Computed values

Formula & System & Method & Remark & Result \\
\hline
interstitial O near the interface of amorphous HfO2 on amorphous InGaZnO4 & 1.6 Å into the amorphous InGaZnO4 from interface 1, bonded to 1 In + 1 O + 1 Zn at charge 0, bonded to 1 Hf + 1 In + 1 Zn at charge -2 & r2SCAN & one site in one model; the glass itself may hold the carrier; includes a wider rearrangement of the stack; not converged with the cell's size; the same calculation in HSE06 missed its lab check & defect level (0/-2) above EV of a-InGaZnO₄ 1.00 eV \\
otherwise hydrogen-covered germanium (110) surface & reaction GeCl2(g) → GeCl2* (addition to dangling bonds; the Ge atom bridges the two sites) at two bonded surface atoms (bare Ge and bare Ge), 1.36 nm² cell & rev-vdW-DF2//r2SCAN+rVV10 & r2SCAN+rVV10 missed its lab check on barriers; a barrierless path may exist; a lower path may exist & energy barrier measured from the adsorbed state 0.25 eV; transition-state energy relative to the separated reactants -0.50 eV; reverse barrier 0.00 eV \\